With HSE06, we obtain for HfS5SeZr (Pm) a calculated direct band gap of 1.90 eV.

With HSE06, we obtain for copper cadmium oxide (Cu2CdO4) (I41/a) a calculated direct band gap of 1.76 eV.

With HSE06, we obtain for CuInSiTe4 (I-4) a calculated direct band gap of 1.94 eV, a calculated density of 5.34 g/cm³ and an E_hull (compound itself excluded from the hull) of 12 meV atom⁻¹.

With HSE06, we obtain for PbSb2Te4 (R-3m) a calculated direct band gap of 0.48 eV.

With HSE06, we obtain for Pt4S3Se (P-4m2) a calculated direct band gap of 1.58 eV.

Calculations on O6RbSe2Y (Pnma) with HSE06 yield a calculated direct band gap of 5.77 eV and a calculated energy gap including spin-orbit interaction of 5.74 eV.

With HSE06, we obtain for AlO3Y perovskite a calculated direct band gap of 7.46 eV, a calculated energy gap including spin-orbit interaction of 7.42 eV, a calculated density of 5.37 g/cm³ and an E_hull (compound itself excluded from the hull) of 7 meV atom⁻¹. In the lab, it shows a density of 5.35 g/cm³ (orthorhombic, single crystal, undoped).

With r2SCANh, we obtain for BiN9 (P-1) a calculated direct band gap of 3.35 eV, a calculated energy gap including spin-orbit interaction of 2.76 eV, a calculated density of 3.91 g/cm³ and an E_hull (compound itself excluded from the hull) of 645 meV atom⁻¹.